Computed values

zinc-blende titanium monocarbide
functional: WC
calculated band-gap energy: 0.34 eV

ordered Ge₁.₅Si₁.₅N₄ (P6̄), +2% [0001] uniaxial strain
functional: HSE06@PBE
calculated band-gap energy: 4.19 eV

Hf₂Nb₂TaC₅ (R3m)
functional: DFT-PBEsol
D_calc: 11.38 g cm⁻³
average nearest-neighbor distance ⟨d_NN⟩: 2.241 Å
lattice constant a: 3.183 Å
lattice parameter c: 39.12 Å
mean bond length between the Ta site and its 6 nearest neighbours: 2.227 Å

TaSiC2 (P3m1)
functional: PET-OMat-S (machine-learned potential)
stiffness matrix element C44: 50.13 GPa
polycrystalline Poisson's ratio ν (Hill average): 0.309
aggregate compressional wave velocity V_P: 6.267 km s⁻¹
polycrystalline transverse sound velocity: 3.295 km s⁻¹
Debye temperature from elastic constants: 474.2 K

ZnCdCuO₃ (P4mm)
functional: rev-vdW-DF2
heat of formation: -0.80 eV per atom

Na₂CoGaO₄ (P3̄m1)
functional: SevenNet-0 (machine-learned potential)
volume per atom: 10.6 Å3/atom

NbSSe, sheet, -0.75% biaxial strain in its plane
functional: DFT (LDA)
DOS near E_F (about ±0.2 eV): 0.877 states/eV per atom
strain energy per atom: 1.796 meV/atom
mean in-plane stress (σ_xx + σ_yy)/2 (negative in compression): -1.089 N/m

Sn₃SSe₅ (R3), (0001) biaxial strain, ε = -1.5%
functional: PBE+D3(BJ)
reciprocal of the direction-averaged inverse hole effective mass: 0.452 m_0
strain energy per atom: 4.331 meV/atom
avg. in-plane stress (+ = tension): -1.875 GPa